First-principles data

Task: estimate the CCSD(T) with measured sublimation enthalpies result for the reaction Ir(CH2CHCHCH2)Cp(g) + 2 HCHO(g) → Ir(s) + 9/2 C2H2(g) + 2 CO(g) + 3 H2(g).
Answer: ΔH(298 K) of reaction 8.08 eV

Q: What does ωB97M(2) with measured sublimation enthalpies give for the reaction Rh(Me-amd)(CO)2(g) → Rh(s) + CH3NCCH2(g) + HCN(g) + 2 CO(g) + 3/2 H2(g) (Me-amd: N,N'-dimethylacetamidinate) (remark: the same calculation in ωB97M-V missed its lab check)?
A: The ΔH(298 K) of reaction is 3.61 eV.

Task: estimate the ωB97M(2) with measured sublimation enthalpies and rev-vdW-DF2's formation energy of the solid result for the reaction 5 Al(C2H5)3(g) + TiI4(g) → TiAl(s) + 4 Al(C2H5)2I(g) + 7/2 C2H4(g) + 7/2 C2H6(g) (remark: the same calculation in ωB97M-V missed its lab check).
Answer: ΔH(298 K) of reaction -0.73 eV

Task: estimate the ωB97M-V with measured sublimation enthalpies result for the reaction MoBr4(g) + 2 H2O(g) → Mo(s) + O2(g) + 4 HBr(g) (remark: this method missed its lab check).
Answer: ΔH(298 K) of reaction 4.63 eV

Task: estimate the ωB97M(2) with measured sublimation enthalpies and rev-vdW-DF2's formation energy of the solid result for the overall reaction TiCl4(g) + 4 SiH3N(CH3)2(g) = TiSi2(s) + 4 CH3NCH2(g) + 2 SiCl2(g) + 8 H2(g) (remark: the same calculation in ωB97M-V missed its lab check).
Answer: ΔH(298 K) of reaction 7.64 eV

Q: What does ωB97M-V with measured sublimation enthalpies and rev-vdW-DF2's formation energy of the solid give for the reaction NiCp(NO)(g) + 2 SiH3N(CH3)2(g) → NiSi2(s) + CpH(g) + 2 CH3NCH2(g) + 7/2 H2(g) + NO(g) (remark: this method missed its lab check)?
A: The ΔH(298 K) of reaction is 0.93 eV.

Task: estimate the CCSD(T) with measured sublimation enthalpies result for the reaction Ru(CH2CHCHCH2)(PhEt)(g) → Ru(s) + PhEt(g) + CH2CHCHCH2(g) (PhEt: ethylbenzene).
Answer: ΔH(298 K) of reaction -0.55 eV

Q: What does ωB97M(2) with measured sublimation enthalpies and rev-vdW-DF2's formation energy of the solid give for the reaction Co(acac)3(g) + 2 SiH4(g) → CoSi2(s) + 2 CH3CCH(g) + 3 CH2CO(g) + 3 CO(g) + 15/2 H2(g) (acac: acetylacetonate) (remark: the same calculation in ωB97M-V missed its lab check)?
A: The ΔH(298 K) of reaction is 9.90 eV.

Task: estimate the ωB97M(2) with measured sublimation enthalpies and rev-vdW-DF2's formation energy of the solid result for the reaction 1/2 [Cu(iPr-amd)]2(g) + 3/2 [AlI3]2(g) + 11/2 H2(g) → CuAl2(s) + AlH2(iPr-amd)(g) + 9 HI(g) (iPr-amd: N,N'-diisopropylacetamidinate) (remark: the same calculation in ωB97M-V missed its lab check).
Answer: ΔH(298 K) of reaction 8.85 eV

Task: estimate the ωB97M(2) with measured sublimation enthalpies and rev-vdW-DF2's formation energy of the solid result for the reaction Sc(N(CH3)2)3(g) + 3 Al(CH3)3(g) → Al3Sc(s) + 3 CH3NCH2(g) + 3 C2H6(g) + 3 CH4(g) (remark: the same calculation in ωB97M-V missed its lab check).
Answer: ΔH(298 K) of reaction -0.99 eV

Q: What does CCSD(T) with measured sublimation enthalpies and rev-vdW-DF2's formation energy of the solid give for the reaction 3 Mo(CO)6(g) + SiH4(g) → Mo3Si(s) + 18 CO(g) + 2 H2(g)?
A: The ΔH(298 K) of reaction is 6.19 eV.

Task: estimate the ωB97M(2) with measured sublimation enthalpies result for the reaction 2 Al(CH3)2Cl(g) + 1/2 [CoCl2]2(g) + H2(g) → Co(s) + 2 Al(CH3)Cl2(g) + 2 CH4(g) (remark: the same calculation in ωB97M-V missed its lab check).
Answer: ΔH(298 K) of reaction -3.39 eV

Task: estimate the CCSD(T) with measured sublimation enthalpies and rev-vdW-DF2's formation energy of the solid result for the reaction NbBr5(g) + 2 SiCl4(g) + 13/2 H2(g) → NbSi2(s) + 5 HBr(g) + 8 HCl(g).
Answer: ΔH(298 K) of reaction 6.75 eV

Q: What does CCSD(T) with measured sublimation enthalpies and rev-vdW-DF2's formation energy of the solid give for the reaction Ir(CH2CHCH2)3(g) + AlI3(g) + 3/2 H2(g) → IrAl(s) + 3 CH3CHCH2(g) + 3/2 I2(g)?
A: The ΔH(298 K) of reaction is -0.49 eV.

Q: What does ωB97M-V with measured sublimation enthalpies and rev-vdW-DF2's formation energy of the solid give for the reaction TiBr4(g) + 3/2 SiH4(g) → TiSi(s) + 1/2 SiBr2(g) + 3/2 H2(g) + 3 HBr(g) (remark: this method missed its lab check)?
A: The ΔH(298 K) of reaction is 1.85 eV.

Task: estimate the ωB97M-V with measured sublimation enthalpies and rev-vdW-DF2's formation energy of the solid result for the overall reaction Mo(C6H6)2(g) + 4 SiH3Cl(g) = MoSi2(s) + 2 C6H6(g) + 2 SiCl2(g) + 6 H2(g) (remark: this method missed its lab check).
Answer: ΔH(298 K) of reaction -1.12 eV

Q: What does ωB97M(2) with measured sublimation enthalpies and rev-vdW-DF2's formation energy of the solid give for the reaction 4 [Al(N(CH3)2)3]2(g) + TaI5(g) → Al3Ta(s) + 5 Al(N(CH3)2)2I(g) + 7 HN(CH3)2(g) + 7 CH3NCH2(g) (remark: the same calculation in ωB97M-V missed its lab check)?
A: The ΔH(298 K) of reaction is 16.95 eV.